DFT results

a single gold atom adsorbed on a suspended WSi2N4 monolayer was studied in dielectric-dependent range-separated hybrid r2SCAN (remark: such values missed their lab check), where its transition level above valence band (0/-1) equals 1.50 eV, its transition level below conduction band (0/-1) equals 1.76 eV and its transition level relative to the vacuum level (0/-1) equals -4.29 eV. Within r2SCAN, Ni interstitial in a-ZrO2 (mean over cells' lowest sites) (remark: not checked against measurements; a learned potential made the glass) is found to have a transition level above valence band (+3/+2) of 0.52 eV, a transition level above valence band (+2/+1) of 2.61 eV and a transition level above valence band (+1/0) of 3.14 eV. gallium ad-atom on a single freestanding sheet of 2H-phase MoTe2 was studied in HSE06 (remark: such values missed their lab check), where its transition level above valence band (+1/0) equals 0.93 eV, its transition level below conduction band (+1/0) equals 0.63 eV and its transition level relative to the vacuum level (+1/0) equals -4.28 eV. Sc on Hf's site next to interstitial H in monoclinic HfO2 (P21/c) (in its lowest form at each charge) was studied in DD-r2SCAN (remark: not checked against measurements), where its transition level above valence band (+1/0) equals 0.82 eV, its pressure coefficient of the transition level's height above the valence band (+1/0) equals -4 meV/GPa and its pressure coefficient of the transition level's depth below the conduction band (+1/0) equals 11 meV/GPa. Within DD-PBE0 on r2SCAN geometries, Ru interstitial in a-La2O3 (mean over cells' lowest sites) (remark: not checked against measurements; a learned potential made the glass; charge or spin leaves the guest in some cells) is found to have a transition level above valence band (+1/0) of 3.80 eV. Within HSE06, interstitial N in ordered Hf0.5Zr0.5O2 (Pc) (net spin 1 μB at charge -2 and 0 μB at charge -3) (remark: one charge is never the lowest (negative U); the same atoms are lower as another defect) is found to have a transition level above valence band (-2/-3) of 2.76 eV and a transition level below conduction band (-2/-3) of 2.86 eV. Within HSE06, Bi replacing Zr in antiferroelectric lead zirconate (remark: spin-orbit coupling matters here, and is left out; the host's gap is unsure; this method missed its lab check) is found to have a transition level above valence band (+1/-1) of 1.44 eV, a transition level below conduction band (+1/-1) of 2.48 eV, a transition level above valence band (-1/-3) of 3.45 eV and a transition level below conduction band (-1/-3) of 0.48 eV. K replacing Sc in monoclinic ordered Sc0.125Al0.875N (Cm) (an ordered alloy) was studied in DD-RSH-CAM, where its transition level above valence band (-1/-2) equals 3.08 eV and its transition level below conduction band (-1/-2) equals 2.92 eV. Interstitial W in α-molybdenum trioxide (Pnma) was studied in DD-RSH-CAM (remark: a lower state may be missing; spin-orbit coupling matters here, and is left out; less sure for a partly filled d or f shell; this method missed its lab check), where its transition level above valence band (+4/+3) equals 2.54 eV, its transition level below conduction band (+4/+3) equals 2.12 eV, its transition level above valence band (+3/+2) equals 3.04 eV and its transition level below conduction band (+3/+2) equals 1.62 eV. Within HISS, Cr replacing Ti in anatase titanium dioxide (I41/amd) (net spin 1 μB at charge +1 and 2 μB at charge 0) (remark: this method missed its lab check) is found to have a transition level above valence band (+1/0) of 1.27 eV and a transition level below conduction band (+1/0) of 3.20 eV. A Si–Si defect pair (Si_C–Si_C) in 4H-silicon carbide (in its lowest form at each charge) was studied in DD-r2SCAN (remark: not checked against measurements), where its transition level above valence band (+2/+1) equals 0.93 eV, its pressure coefficient of the transition level's height above the valence band (+2/+1) equals 14 meV/GPa and its pressure coefficient of the transition level's depth below the conduction band (+2/+1) equals -11 meV/GPa. Within HISS, Os replacing Ti in antiferrodistortive strontium titanate (net spin 3 μB at charge +1 and 2 μB at charge 0) (remark: depends on the cell's size; may include a distortion of the host itself; this method missed its lab check) is found to have a transition level above valence band (+1/0) of 3.02 eV and a transition level below conduction band (+1/0) of 1.04 eV. Within HSE06, Pt replacing La in rhombohedral perovskite lanthanum aluminate (remark: spin-orbit coupling matters here, and is left out; less sure for a partly filled d or f shell; r2SCAN misplaces the host's 4f levels; the host's gap may be too narrow) is found to have a transition level above valence band (+3/+1) of 0.83 eV, a transition level below conduction band (+3/+1) of 4.65 eV, a transition level above valence band (+1/0) of 1.42 eV, a transition level below conduction band (+1/0) of 4.06 eV, a transition level above valence band (0/-1) of 2.51 eV and a transition level below conduction band (0/-1) of 2.97 eV. Within r2SCAN, a Ti–H defect pair (Ti_Si–H_i) in beta-silicon nitride (net spin 0 μB at charge -1 and 1 μB at charge -2) (remark: this method missed its lab check) is found to have a transition level above valence band (-1/-2) of 4.15 eV and a transition level below conduction band (-1/-2) of 0.83 eV. C on Si's site next to Sb on Si's site in diamond cubic Si (Fd-3m) (net spin 1 μB at charge 0 and 0 μB at charge -1) was studied in HISS (remark: this method missed its lab check), where its transition level above valence band (0/-1) equals 1.38 eV and its transition level below conduction band (0/-1) equals 0.04 eV. Within HISS, a Ge–vacancy defect pair (Ge_Al–Va_O) in α-alumina (net spin 0 μB at charge +3 and 1 μB at charge +2, in a metastable form at charge +2) (remark: one charge is never the lowest (negative U); the pair isn't bound at some charges; this method missed its lab check) is found to have a transition level above valence band (+3/+2) of 3.56 eV and a transition level below conduction band (+3/+2) of 5.89 eV.